DFT results

Sc2Ru4GaTl (P4/mmm); AM05; DOS near E$_{F}$ (about ±0.2 eV): 1.227 states/eV per atom
Mn$_{2}$Ru$_{5}$RhGa$_{4}$ (Cm), (010) plane strained biaxially by +1%; DFT-PBEsol (remark: not the ground state); net spin moment: 0.43 Bohr magnetons per atom
Hf$_{5}$Ti$_{3}$Ta$_{6}$ (Pm); PET-OMat-S (machine-learned potential) (remark: without LO-TO splitting); ω$_{max}$(Γ): 206 cm^-1
Ru$_{4}$Cu$_{3}$Al$_{3}$ (Cm), (001) plane strained biaxially by +1.6%; DFT-r2SCAN; longest center-to-vertex distance in the Ru coordination polyhedron: 2.936 Å; lattice strain perpendicular to the (001) planes: -2.013 %